First-principles data

DFT-r2SCAN predicts that orthorhombic Sr2SnTe3 in Imm2, #44 (gap: HSE06, wavelength: 589, thickness: 500) has a computed Kane energy EP of the lowest direct interband transition of 2.07 eV.

r²SCAN+rVV10 predicts that trigonal Ag2CeBr6 in P-31m, #162 has a computed Kane energy EP of the lowest direct interband transition of 0.00 eV and a computed offset of the absorption edge above Eg of 0.14 eV.

r²SCAN+rVV10 predicts that olivine-type Mg2SnSe4 has a computed Kane energy EP of the lowest direct interband transition of 4.37 eV.

r²SCAN+D4 predicts that monoclinic Ge2AsS2 in C2/m, #12 has a computed Kane energy EP of the lowest direct interband transition of 0.00 eV.